* W2CoNiSi2 (Amm2): r2SCAN meta-GGA enthalpy of formation -0.39 eV/atom